crystal & symmetry & case & theory & remark & result \\
\hline
Ni2AuGa & Pmma & - & r2SCAN & - & V/N 12.9 Å³ per atom \\
TiPdAl & P63/mmc & - & PBEsol & - & V/N 14.9 Å³ per atom \\
Bi2O2Te & I4/mmm & magnesium-on-bismuth substitution (MgBi), sublattice concentration 1/10 & r²SCAN+SOC & doubtful: the cell isn't fully relaxed & computed gap between the highest occupied and lowest unoccupied levels 0.000 eV \\
(1 1 0)-oriented Sr4RhAg2 surface & C2/m & 13.2 Å thick film & r²SCAN+rVV10 & doubtful: it includes the strain energy of another functional's geometry & surface formation energy 0.74 J/m² \\
Ag3Cu & P4/nmm & - & PBEsol & - & electronic density of states near the Fermi level (within about 0.4 eV) 0.288 states/eV per atom \\
TiNi2 & P63/mmc & - & PBEsol & - & lowest optical phonon frequency at Γ (imaginary shown as negative) -44.64 cm⁻¹ \\
Ba7LaBi2Se4 & Pm & dopants on nearby sites & r²SCAN+SOC & - & electronic density of states near the Fermi level (within about 0.4 eV) 0.675 states/eV per atom \\
PdNi2Sn4 & C2/m & - & PBEsol+DMFT & - & largest long-lived d-shell local moment in the paramagnetic state 0.035 μ_B; maximum equal-time d-shell moment 0.953 μ_B; quasiparticle mass renormalisation 1.117 \\
ilmenite-type ZnTiO3 & R-3 & Au substituting for Zn, 1 in 8 & PBEsol & - & total spin moment ms of the cell 1 μ_B; largest on-site spin moment 0.434 μ_B \\
Co2Ag2Cu3 & C2/m & - & r²SCAN-L & - & magnetic moment 0.47 Bohr magnetons per atom \\
ordered Al0.75In1.25O3 & Imm2 & - & SevenNet-0 (machine-learned potential) & doubtful: the cell and its end members may not have kept one structure & alloy formation enthalpy from the P63/mmc parent compounds Al2O3 and In2O3 132.1 meV/atom \\
CrPS3Te & C2/m & atomically thin sheet, 1 layer thick & r2SCAN & - & magnetic moment 0.50 Bohr magnetons per atom \\